{"formula": "TiNb3", "sg": "No. 225", "case": "(110)-oriented surface, 9.2 Å film", "xc": "HSE06 hybrid DFT", "remark": "doubtful: it includes the strain energy of another functional's geometry", "γ_surf [J m⁻²]": 2.10}
{"formula": "NaCl-type InAs", "case": "(110)-oriented surface, 4.0 Å film", "xc": "vdW-DF-cx", "calculated band gap [eV]": 0.00, "expt.": "bulk InAs (zincblende, F-43m): band gap = 0.35 eV (300 K)"}
{"formula": "NiCu5Al4", "sg": "No. 156", "case": "In_Al defect (site 2 of 4), 25% In", "xc": "DFT (PBEsol)", "remark": "doubtful", "total spin moment per cell [μB]": 0.198, "maximum local spin moment [μB]": 0.200}
{"formula": "ZrIrGa2", "sg": "No. 63", "case": "Ga_Ir^0 defect, 32-atom cell", "xc": "DFT (PBEsol)", "density of electronic states g(E) within roughly 0.4 eV on either side of the Fermi level [states/eV per atom]": 0.327}
{"formula": "CoPt3", "sg": "I4/mmm", "case": "(100) surface, 3.8 Å film", "xc": "r2SCAN meta-GGA", "magnetic moment [Bohr magnetons per atom]": 0.82}
{"formula": "RuBiO4", "sg": "No. 14", "xc": "MACE-MPA-0 (machine-learned potential)", "formation energy from the elements [eV/atom]": -1.22}
{"formula": "AgCuF6", "sg": "No. 148", "case": "(11-20)-oriented surface, 13.1 Å film", "xc": "HISS", "magnetic moment [Bohr magnetons per atom]": 0.00}
{"formula": "Ni6Cu3Sn2Sb", "sg": "P-3m1", "case": "(10-10) surface, 3.6 Å film", "xc": "optPBE-vdW", "density of electronic states g(E) within roughly 0.2 eV on either side of the Fermi level [states/eV per atom]": 0.641}
{"formula": "MgZrAl", "sg": "No. 189", "case": "(10-10)-oriented surface, 13.6 Å film", "xc": "r²SCAN+rVV10", "density of electronic states g(E) within roughly 0.2 eV on either side of the Fermi level [states/eV per atom]": 0.768}
{"formula": "triclinic CuWO4", "sg": "No. 2", "case": "Fe_Cu defect, 1 in 4", "xc": "r²SCAN+rVV10", "remark": "not the ground state", "total spin moment per cell [μB]": 7, "maximum local spin moment [μB]": 3.970}
{"formula": "ZrTi2In5", "sg": "No. 139", "case": "Zr_In^0 defect (next to 6 In, 4 Ti and 2 Zr), 32-atom cell, from the pure elements", "xc": "r2SCAN meta-GGA", "defect formation energy [eV]": 0.52}
{"formula": "AgCl", "sg": "P42/mnm", "xc": "rVV10", "remark": "doubtful: it includes the strain energy of another functional's geometry", "formation energy from the elements [eV/atom]": -0.50, "expt.": "AgCl (cerargyrite, Fm-3m): formation enthalpy = -0.65849 eV/atom (298 K)"}